Computed values

[r²SCAN+SOC] tetragonal TiGaSb (space group P4/nmm, #129): near-Fermi-level density of states (DOS, window half-width ≈ 0.2 eV) = 0.803 states/eV per atom
[SOGGA] trigonal In2GaAl3P6 (space group P3m1, #156) (remark: doubtful): m_e* = 0.17 m0